Within r²SCAN + harmonic transition-state theory, an O vacancy near the interface of amorphous Hf0.5Zr0.5O2 on amorphous SiO2 (0.3 Å into the amorphous Hf0.5Zr0.5O2 from interface 1, total charge +1, reaction: H in the O vacancy → the vacancy + H on a nearby anion) (remark: one path at one site in one model; only H's modes are counted, with one too many at the saddle; no tunnelling; not checked against measurements) is found to have a kinetic isotope effect on the forward rate, hydrogen over deuterium (at 125 °C) of 1.4 and a kinetic isotope effect on the forward rate, hydrogen over deuterium (at 400 °C) of 1.2.

A defect pair of an O substitutional on P and an O substitutional on P (O$_\text{P}$–O$_\text{P}$) in cubic indium phosphide [F$\bar{4}$3m] (in its lowest form at each charge) was studied in HSE, where its relaxation volume (charge 0) equals -35.0 Å³, its slope of the formation energy with tensile biaxial strain in the (001) plane (charge 0, minimum over orientations) equals 125 meV/%, its slope of the formation energy with tensile biaxial strain in the (001) plane (charge 0, maximum over orientations) equals 149 meV/%, its slope of the formation energy with tensile strain under uniaxial stress along [110] (charge 0, minimum over orientations) equals 1 meV/% and its slope of the formation energy with tensile strain under uniaxial stress along [110] (charge 0, maximum over orientations) equals 122 meV/%.

Within harmonic transition-state theory on RPBE//rev-vdW-DF2, the reaction cyclo[CH2CH2CHCHCH]* → CpH* + H* on Ru(10-15) is found to have a log10 of the forward rate constant in s⁻¹ (200 °C) of 10.8, a log10 of the forward rate constant in s⁻¹ (300 °C) of 11.2, a log10 of the forward rate constant in s⁻¹ (400 °C) of 11.4 and a log10 of the backward rate constant in s⁻¹ (300 °C, per site at unit coverages) of 7.1.

Within r²SCAN, an O atom (bonded to 1 Ga and 2 Zn; to 1 Ga and 3 Zn without the defect; 1.47 Å from the defect) at interstitial H (charge +1; as a hydroxyl; nearest metals Zn at 2.3 Å, Zn at 2.3 Å, Zn at 2.7 Å, Zn at 2.7 Å and Ga at 2.8 Å) in amorphous InGaZnO_x (In/Ga/Zn molar ratio 2/1/3) (remark: not checked against measurements; a learned potential made the glass; without the cell's charged background, about 0.2 eV higher per unit of positive charge; with the core hole its sign may differ) is found to have an initial-state O 1s binding-energy shift (relative to its element's mean in the defect-free film) of -0.11 eV and an initial-state O 1s binding-energy shift (relative to the same atom without the defect) of -0.16 eV.